Calculated properties

Task: estimate the ωB97M-V/SMD//B3LYP-D4 with no outer waters result for [Cd(C₂H₈N₂)₂(H₂O)₂]²⁺ in aqueous solution (distorted octahedral, singlet, ligand bound by 4 amine N; ligand, in any protonation state: ethylenediamine).
Answer: lowest Cd–N(amino) Wiberg bond order 0.14, greatest Cd–amino N bond order (Wiberg) to the ligand 0.16 and Cd–OH2 Wiberg bond index 0.06